First-principles data

ordered Ru2Si0.5Ge0.5 (Pmc2_1, No. 26) (1 + 1 superlattice) was studied in DFT-r2SCAN, where its average distance from Ge to its 10 nearest neighbors equals 2.617 Å.